At the r2SCAN meta-GGA level, tetragonal Sr₂IrPd₃Ge₄ [P4̄m2] shows a formation energy from the elements of -0.69 eV atom⁻¹.
At the r2SCAN meta-GGA level, hexagonal Ti₃NiIr₂Al₃ [P6̄2m] shows a formation energy from the elements of -0.85 eV atom⁻¹.
At the r2SCAN meta-GGA level, hexagonal ZrTiSbAs [P6₃mc] shows a formation energy from the elements of -0.99 eV atom⁻¹.
At the r2SCAN meta-GGA level, orthorhombic YFeSn₃ [Cmmm] shows a formation energy from the elements of -0.21 eV atom⁻¹.
According to r2SCAN meta-GGA, monoclinic Mn₂AgAu₈ [C2/m] has a formation energy from the elements of -0.17 eV atom⁻¹.
At the r2SCAN+U level, monoclinic Mn₃O₂F₄ [P2₁/c] shows a formation energy from the elements of -2.55 eV atom⁻¹.
At the r2SCAN meta-GGA level, YScIr [C2/m] shows a formation energy from the elements of -0.76 eV atom⁻¹.
At the r2SCAN meta-GGA level, orthorhombic BaZn₅ [Pnma] shows a formation energy from the elements of -0.26 eV atom⁻¹.